compound  system  functional  remark  non-dissociative adsorption energy (negative if bound) [eV]
clean (111) surface of copper  tetrakis(dimethylamido)hafnium adsorbed on a full inhibitor layer of acetic acid (bound by AcOH → C2H3O2* + ½ H2; 6.7 per nm²), less one molecule per cell,, 1.48 nm² of surface per supercell  optB88-vdW//r²SCAN+rVV10  not checked against measurements  -0.98
SiOCH model surface of methylated a-SiO₂ (2.8 Si-CH₃/nm², 1.4 OH/nm²)  bis(ethylcyclopentadienyl)ruthenium adsorbed on a full inhibitor layer of tris(dimethylamino)(methyl)silane (bound by SiMe(NMe2)3 + H* → SiC5H15N2* + C2H7N; 0.7 per nm²), 1.45 nm² of surface per supercell  r²SCAN+rVV10  not checked against measurements; one patch of a glass that a learned potential made; the slab may have a lower form  -0.71